Calculated properties

| Formula | Symmetry | Case | Theory | Remark | Result |
|---|---|---|---|---|---|
| Ag2MnPbTe4 | I-42m | - | LDA | - | N(E) within ~0.2 eV of E_F 0.472 states/eV per atom; spin polarization near the Fermi level 27.10 %; largest on-site spin moment 3.698 μ_B |
| ruthenium(IV) oxide | P42/mnm | uniaxial strain ∥ [100]: +0.5% | optB86b-vdW | - | N(E) within ~0.2 eV of E_F 0.591 states/eV per atom |
| VMnGa | I4mm | in the VMnAl lattice | HSE | - | N(E) within ~0.2 eV of E_F 0.545 states/eV per atom; ⟨v_F⟩ 4.289 10⁵ m/s |
| HfZnCuAl | F-43m | - | LDA | doubtful | N(E) within ~0.2 eV of E_F 0.290 states/eV per atom; ⟨v_F⟩ 5.239 10⁵ m/s |
| β-MoGe2 | I4/mmm | -3.6% uniaxial strain along [100], other dimensions held | r²SCAN | - | N(E) within ~0.2 eV of E_F 0.195 states/eV per atom; ⟨v_F⟩ 4.198 10⁵ m/s; energy relative to the unstrained structure 22.05 meV/atom; tension-positive uniaxial stress -13.41 GPa |
| In2Al2N3As | Pm | -1% (001) biaxial strain | BLYP | - | N(E) within ~0.2 eV of E_F 0.198 states/eV per atom; energy relative to the unstrained structure 1.816 meV/atom; average in-plane stress (σ_xx + σ_yy)/2 (tensile > 0) -1.701 GPa |
| LuPd2Sn | Fm-3m | - | GGA-PBEsol | - | N(E) within ~0.2 eV of E_F 0.436 states/eV per atom; ⟨v_F⟩ 5.725 10⁵ m/s; free-carrier plasma energy averaged over all directions 4.734 eV; ρ × λ (directional average) 13.90 10⁻¹⁶ Ω m² |
| HfNiSi4 | R-3m | in the TiNiSi4 lattice | HSE12s | doubtful: the average over energy may be far from the value at the Fermi level itself, and can even change the other way | N(E) within ~0.2 eV of E_F 0.230 states/eV per atom |